First-principles data

Formula  Space group  Theory  Result
CsV₂F₇  Cmcm  r2SCAN+rVV10  incompressibility 42 GPa
LiGd2RuO6  P21/c  r²SCAN  atomic volume 11.5 A^3/atom